Simulation summary

Compound & Symmetry & Case & Functional & Remark & Result \\
\hline
CaH2 & #136 & (110)-oriented surface & r2SCAN & - & surface formation energy 0.45 J/m² \\
La2B5 & #14 & - & r2SCAN, with independent particles & - & 193 nm k value of the film 1.84; index of refraction of the film at 193 nm 1.74; thickness needed to block 193 nm light to OD 3 58 nm \\
AlO(OH) & Pmn21 & - & r2SCAN & - & static dielectric constant 9.3 \\
ZnGaON & #156 & - & HSE06 & or more & minimum vertical separation between the two lowest conduction bands near the CBM (HSE06) 3 eV \\